First-principles data

Formula & Symmetry & Case & Method & Result \\
\hline
lanthanum lutetium aluminum oxide (LaLuAl$_2$O$_6$) & P-3m1, #164 & external pressure of 10 GPa & HSE06 hybrid DFT & unit-cell parameter a 3.474 angstrom; cell parameter along the c axis 11.26 angstrom; density ρ 6.546 g cm⁻³; average nearest-neighbour interatomic distance 1.910 angstrom; shortest La–neighbor distance in the first coordination shell 2.317 angstrom; longest La–neighbour distance in the first coordination sphere 2.317 angstrom \\
intermetallic TiNiCu$_2$ & P2$_1$/m, #11 & biaxially strained by +0.5% in the (001) plane & r2SCAN meta-GGA & unit-cell parameter a 5.126 angstrom; b 3.788 angstrom; cell parameter along the c axis 5.518 angstrom; density ρ 7.796 g cm⁻³; average nearest-neighbour interatomic distance 2.465 angstrom; shortest Ni–neighbor distance in the first coordination shell 2.411 angstrom \\